Computed values

- C1 Hf2 Mo1 N2 (No. 156): PBE N(E) within ~0.2 eV of E_F 0.333 states/eV per atom
- Au1 Ga1 Mg1 (No. 189): PBEsol+U (remark: doubtful) N(E) within ~0.2 eV of E_F 0.271 states/eV per atom
- Bi1 Pb1 (No. 221): LAK N(E) within ~0.2 eV of E_F 0.671 states/eV per atom, mean Fermi velocity ⟨v_F⟩ 9.949 10⁵ m/s
- TiNb2Mo5 (Cm): PBEsol N(E) within ~0.2 eV of E_F 0.687 states/eV per atom
- Al3 Ni2 Pt1 (No. 42), under uniaxial strain of +1.2% in the [100] direction: optB88-vdW N(E) within ~0.2 eV of E_F 0.392 states/eV per atom
- Ir1 Mo4 Nb2 Pt1 (No. 6): LDA N(E) within ~0.2 eV of E_F 1.126 states/eV per atom, isotropic shear modulus μ (Hill approximation) 102.3 GPa, polycrystalline Young's modulus (Hill) 274.0 GPa, polycrystalline Poisson's ratio ν (Hill average) 0.339, longitudinal sound velocity v_l (polycrystalline) 5.708 km s⁻¹, polycrystalline transverse sound velocity 2.819 km s⁻¹
- AuCuIn (Cmcm), -2% biaxial strain in the (001) plane: PBE N(E) within ~0.2 eV of E_F 0.274 states/eV per atom, total energy per atom referenced to zero strain 5.954 meV atom⁻¹, half-trace of the in-plane stress tensor (compression negative) -2.638 GPa
- C1 Si3 (No. 160): rSCAN N(E) within ~0.2 eV of E_F 0.164 states/eV per atom, mean Fermi velocity ⟨v_F⟩ 6.476 10⁵ m/s
- Cu1 Pd2 Sn1 (No. 187): r²SCAN N(E) within ~0.2 eV of E_F 0.379 states/eV per atom, mean Fermi velocity ⟨v_F⟩ 6.709 10⁵ m/s
- Pt3RhAl4 (R3): PBEsol N(E) within ~0.2 eV of E_F 0.459 states/eV per atom
- Co2 Ni1 Ru1 (No. 187): LAK (remark: not the ground state) N(E) within ~0.2 eV of E_F 1.002 states/eV per atom, mean Fermi velocity ⟨v_F⟩ 2.983 10⁵ m/s, spin polarisation of the electronic states near the Fermi level -45.40 %, maximum atom-resolved spin moment 2.054 μB
- Au1 Cs2 I6 Tl1 (No. 123), pressure: 8 GPa: PW91 (remark: doubtful) N(E) within ~0.2 eV of E_F 0.177 states/eV per atom